formula, case, theory, remark, segregation energy from the film's middle (negative if favorable) [eV per La]
"slab model of the monoclinic ZrO2 (001) surface (P21/c, free-standing, 6 cation layers)", "2×1 cell, bare, doped with 1 La for Zr and 1 F for O per 54 Å² cell, dopants in the second cation layer", r²SCAN+rVV10, this method missed its lab check, -0.370